DFT results

Crystal  Case  Method  Remark  Result
Al-terminated Al3Ta(110) slab with Cu substituted at one Al site 5.3 Å below the surface  -  RPBE on rescaled rev-vdW-DF2 geometries  the same calculation in rev-vdW-DF2 missed its lab check on pure metals  Cu-for-Al substitution energy vs. solid copper and aluminum 0.47 eV
Si-terminated PtSi(011) slab with Ni substituted at one Si site 3.1 Å below the surface  c > a > b cell setting, Ni does not stay on the site when relaxed  BEEF-vdW on rescaled rev-vdW-DF2 geometries  the same calculation in rev-vdW-DF2 missed its lab check on pure metals  substitution energy relative to bulk Si and ferromagnetic bulk Ni 0.83 eV; segregation energy E_seg with respect to the same type of site at a depth of 5.1 Å (negative if this site is favoured) 0.02 eV
Cl in place of one Pt atom 2.3 Å below the Pt(111) surface  -  BEEF-vdW on rescaled rev-vdW-DF2 geometries  the same calculation in rev-vdW-DF2 missed its lab check on pure metals  formation energy of substitutional Cl on the Pt site relative to HCl(g) − 1/2 H2(g) and Pt(s) 3.17 eV; segregation energy E_seg with respect to the same type of site at a depth of 4.6 Å (negative if this site is favoured) -0.21 eV
Br in place of one Mo atom in the top plane of the Mo(110) surface  Br relaxes off the site  RPBE on rescaled rev-vdW-DF2 geometries  the same calculation in rev-vdW-DF2 missed its lab check on pure metals  formation energy of substitutional Br on the Mo site relative to HBr(g) − 1/2 H2(g) and Mo(s) -0.83 eV; segregation energy E_seg with respect to the same type of site at a depth of 4.4 Å (negative if this site is favoured) -4.92 eV
W in place of one Ni atom 3.3 Å below the Ni/Si-terminated NiSi(010) surface  axes b < a < c  r²SCAN+rVV10 on rescaled rev-vdW-DF2 geometries  the same calculation in rev-vdW-DF2 missed its lab check on pure metals  energy to replace one nickel atom with tungsten, using solid tungsten and ferromagnetic solid nickel as reservoirs 2.17 eV; segregation energy E_seg with respect to the same type of site at a depth of 5.0 Å (negative if this site is favoured) -0.15 eV
B in place of one Nb atom 4.1 Å below the Si-terminated NbSi2(10-12) surface  B relaxes off the site  BEEF-vdW on rescaled rev-vdW-DF2 geometries  the same calculation in rev-vdW-DF2 missed its lab check on pure metals; metastable, as the impurity lies lower away from the site  ΔE_sub (B from BH3(g) − 3/2 H2(g), Nb to Nb(s)) 4.08 eV
In in place of one Al atom 4.0 Å below the Al-terminated Al3Ti(110) surface  -  RPBE on rescaled rev-vdW-DF2 geometries  the same calculation in rev-vdW-DF2 missed its lab check on pure metals; not fully relaxed  ΔE_sub (In from InH3(g) − 3/2 H2(g), Al to Al(s)) -0.74 eV
Si-terminated IrSi(011) slab with F substituted at one Si site 2.7 Å below the surface  unit cell with b < a < c  RPBE on rescaled rev-vdW-DF2 geometries  the same calculation in rev-vdW-DF2 missed its lab check on pure metals  formation energy of substitutional F on the Si site relative to HF(g) − 1/2 H2(g) and Si(s) 5.15 eV; segregation energy E_seg with respect to the same type of site at a depth of 4.5 Å (negative if this site is favoured) 0.48 eV
Cl_Mo defect 3.1 Å beneath the Si-terminated surface of tetragonal MoSi2(112)  off-site relaxation of Cl  RPBE on rescaled rev-vdW-DF2 geometries  the same calculation in rev-vdW-DF2 missed its lab check on pure metals  formation energy of substitutional Cl on the Mo site relative to HCl(g) − 1/2 H2(g) and Mo(s) 6.10 eV; segregation energy E_seg with respect to the same type of site at a depth of 5.0 Å (negative if this site is favoured) -0.96 eV
Si-terminated CoSi2(111) slab with B substituted at one Si site 1.5 Å below the surface  -  r²SCAN+rVV10 on rescaled rev-vdW-DF2 geometries  the same calculation in rev-vdW-DF2 missed its lab check on pure metals; the thin clean slab is slightly more stable with its upper planes slid  ΔE_sub (B from BH3(g) − 3/2 H2(g), Si to Si(s)) 0.47 eV
Ir_Zr in a-Ni50Zr50  sample mean, one value per site  RPBE on r²SCAN geometries  not checked against measurements; a learned potential made the glass; only 2 sites gave a value  substitutional defect formation energy (bulk Ir and bulk Zr reservoirs) -0.72 eV
one F atom filling a monovacancy 3.7 Å beneath the Cu(110) surface  -  rev-vdW-DF2  this method missed its lab check on pure metals  formation energy of substitutional F on the Cu site relative to HF(g) − 1/2 H2(g) and Cu(s) 1.84 eV